DFT results

tetragonal SrTiO3 in I4/mcm, Mn on Ti's site, charge -2, spin 5/2, about Ci symmetry, nucleus: Mn with 6 O at 2.08 to 2.09 Å, part of the defect and with the most spin | r2SCAN on HSE06 geometries (remark: transition-metal guests' couplings missed their lab check; some of the distortion may be the host's own; the orbital term is left out, and may be large) | isotropic ⁵⁵Mn hyperfine coupling a: -127 MHz | axial ⁵⁵Mn hyperfine coupling b (A∥ = a + 2b): 0.60 MHz
wurtzite GaN in P6$_3$mc, complex formed by substitutional S on the N site and substitutional Mn on the Ga site, charge +1, spin 2, about Cs symmetry, nucleus: Mn with 3 N at 1.90 to 1.97 Å and 1 S at 2.34 Å, part of the defect and with the most spin | r2SCAN on HSE06 geometries (remark: transition-metal guests' couplings missed their lab check; the orbital term is left out, and may be large) | isotropic ⁵⁵Mn hyperfine coupling a: -22.5 MHz | axial ⁵⁵Mn hyperfine coupling b (A∥ = a + 2b): 18.5 MHz